DFT results

[r2SCAN] ordered Cs1.5Rb0.5LiInCl6 (space group #160): E_f = -1.94 eV per atom
[r2SCAN] bismuth oxyselenide (space group #139): calculated widest DOS gap near the Fermi level E_F = 0.760 eV, calculated energy gap between occupied and unoccupied states = 0.760 eV
[LDA] vacancy-ordered double perovskite cesium tin(IV) chloride (111) surface, 12.4 Å film: ionisation energy = 6.87 eV
[PBE] tetragonal CsAuCl3 (space group #139), Zn on the Au site (ZnAu) (4-fold site), 1 in 6: maximum atom-resolved spin moment = 0.393 Bohr magnetons
[PET-MAD-S 1.6 (machine-learned potential)] NbW3 (010) surface (space group #65), 6.7 Å film: surface energy per unit area = 3.20 J/m2
[PBEsol] CsCNS (space group Pnma), Ga substituting for C, 1 in 8: cell parameter a = 8.301 Å, cell length b = 6.180 Å, c-axis lattice parameter = 8.183 Å, ⟨d_NN⟩ at the dopant site = 1.787 Å, ΔV/V (per-atom volumes) = 2.219 %
[LDA] molybdenum phosphide (space group #156), C on the P site (CP), 1 in 18: cell parameter a = 3.174 Å, c-axis lattice parameter = 3.141 Å, average distance from the dopant site to its 6 nearest neighbors = 2.317 Å, ΔV/V (per-atom volumes) = -1.515 %
[PBE+D3(BJ)] ordered Hf0.5Zr0.5Br2Cl2 (space group #3) (remark: doubtful): electron effective mass m* = 4.28 m_0
[SevenNet-l3i5 (machine-learned potential)] CaF2-type cobalt disilicide: E_f = -0.49 eV per atom; vs measured: formation enthalpy -0.356 eV/atom (298 K)
[LDA] Rb4HCl3 (110) surface (space group #123), 16.1 Å film: ionisation energy = 4.12 eV
[PBE] Si2N2O (space group Cmc21), (010) surface, 11.1 Å film: calculated band-gap energy = 3.08 eV
[HSE06@PBE] ordered Ga0.75Al0.25N (11-20) surface (space group #156), 4.7 Å film: ionisation energy = 6.38 eV
[rVV10] germanium(II) oxide (space group #129): elastic constant C11 = 97.91 GPa, elastic constant C12 = 113.5 GPa, elastic constant C13 = 13.00 GPa, elastic constant C33 = 35.71 GPa, elastic constant C44 = 21.54 GPa
[PBEsol] β-Sn (space group I41/amd), (110) surface, 6.2 Å film: work function = 4.17 eV; vs measured: Sn (I41/amd): work function 4.4 eV (clean surface in vacuum)
[RPBE] lithium hexafluoroplatinate(IV) (space group #136), (001) slab, 18.3 Å film: ionisation energy = 6.81 eV
[PBE+D3(BJ)] TaMoSSe3 (space group #156): cell parameter a = 3.318 Å, c-axis lattice parameter = 12.48 Å
[LAK] Y2Sc5N7 (space group #166) (remark: doubtful: it includes the strain energy of another functional's geometry): E_f = -2.00 eV per atom
[PBE] Mn2SeSO8 (space group Amm2) (remark: doubtful): electron effective mass m* = 1.35 m_0
[PBEsol] WAl12 (space group Im-3), (001) surface, 11.4 Å film (remark: doubtful): N(E) within ~0.2 eV of E_F = 0.435 states/eV per atom
[PBEsol] NaInS2 (11-20) surface (space group #166), 5.7 Å film: E_vac − E_CBM = 3.49 eV
[PBE0@PBE] aluminum antimonide (space group #216): calculated band-gap energy = 2.38 eV; vs measured: band gap 1.6 eV (zincblende, 0 K)
[PBE] BaCdSbF (100) surface (space group #129), 7.0 Å film: calculated direct gap E_g,dir = 0.477 eV
[rev-vdW-DF2] W2GeSi3 (space group P4mm), (110) surface, 9.2 Å film (remark: doubtful): N(E) within ~0.2 eV of E_F = 0.507 states/eV per atom
[LAK] AuTlGa (space group Imma): N(E) within ~0.4 eV of E_F = 0.312 states/eV per atom
[PBE] ScAlTaNbO8 (space group #3): hole eff. mass (directional harmonic avg.) = 1.845 m_0
[r²SCAN+SOC] ordered W0.5Mo0.5N (space group #194), Cl on the N site (ClN), 1 in 16 (remark: doubtful: it includes the strain energy of another functional's geometry): energy of substitution = 5.00 eV
[PBE] ordered Hf0.5Zr0.5O2 (100) surface (space group #59), 3.6 Å film: calculated band-gap energy = 3.72 eV
[PBE+D3(BJ)] MoReS4 (space group #51), ultrathin sheet, 2 layers: average nearest-neighbor distance = 2.387 Å, height difference Δz between the highest and lowest atoms = 9.351 Å, mean interlayer d-spacing = 6.049 Å
[PBEsol] ordered In0.5Al0.5As (space group #160): cell parameter a = 4.160 Å, c-axis lattice parameter = 40.82 Å
[PBEsol] defect chalcopyrite CdGa2Se4 (space group I-4), neutral Ga-on-Cd antisite, under +3% of biaxial strain in the (001) plane, 35-atom cell: calculated widest DOS gap near the Fermi level E_F = 1.131 eV, calculated energy gap between occupied and unoccupied states = 0.000 eV; vs measured: undoped CdGa2Se4 (defect chalcopyrite, I-4): band gap 2.32 eV (direct, unpolarized optical absorption)
[LDA] hcp Ru (space group P63/mmc), (0001) surface, 4.3 Å film: surface energy per unit area = 3.11 J/m2
[PBEsol] ordered PtGe0.5Si0.5 (010) surface (space group #26), 12.1 Å film: surface energy per unit area = 1.96 J/m2